DFT results

At the r²SCAN+rVV10 level, Tl₂MnGaSe₄ (I4̄) shows an E_f of -0.60 eV atom⁻¹.
According to HSE06, K₂MgCdSb₂ (P4̄m2) has a theoretical direct gap E_g^dir of 1.08 eV, a theoretical electronic band gap E_g with SOC included of 0.86 eV and a theoretical direct band gap with SOC of 0.86 eV.
At the r2SCAN level, GeSi₃O₈ (P3₂21) shows an ab-plane hole mass of 28 m_e and a hole effective mass along [001] of 5.3 m_e.
At the HSE06 level, Ag₂NiPdF₆ (P1̄) shows a theoretical band gap E_g of 2.99 eV.
According to r2SCAN, AcFePH (P4/nmm) has a theoretical band gap E_g of 0.00 eV.
At the r2SCAN level, Ti₂Pt₂GaSb (I4̄2d) shows a compression modulus of 153 GPa.
According to r²SCAN+U+rVV10, TlWH₂Cl₈ (P1̄) has an absolute difference between majority- and minority-spin VBM energies of 0.97 eV and an E_CBM(opposite spin) − E_CBM of 0.56 eV.
According to r²SCAN+rVV10, C₁₀H₁₀ClFN₂OS (P1̄) has a number of 2p electrons per carbon atom in filled states of 2.7, a C 2p-band center vs. VBM (occupied states) of -5.47 eV, a number of 1s electrons per hydrogen atom in filled states of 0.6, a H 1s-band center vs. VBM (occupied states) of -6.37 eV, a number of 2p electrons per oxygen atom in filled states of 4.6 and an O 2p-band center vs. VBM (occupied states) of -4.06 eV.
According to r2SCAN, Ca₄In₃Sn (P4/mmm) has a Ca–In nearest-neighbor distance of 3.31 Å and a Ca–Sn nearest-neighbor distance of 3.31 Å.
At the r2SCAN level, Cs₂Na₃InO₄ (P2₁/c) shows a number of 5p electrons per cesium atom in filled states of 5.9, a Cs 5p-band center vs. VBM (occupied states) of -7.92 eV, a number of 5s electrons per indium atom in filled states of 0.8, an In 5s-band center vs. VBM (occupied states) of -5.29 eV, a number of 5p electrons per indium atom in filled states of 0.9 and an In 5p-band center vs. VBM (occupied states) of -1.61 eV.
At the r2SCAN level, RbIn(PO₄)(OH) (P4₃2₁2) shows an E_f of -2.12 eV atom⁻¹.
According to r2SCAN, AgPdO2 (P2/m) has a non-SOC r2SCAN band gap of 0.25 eV.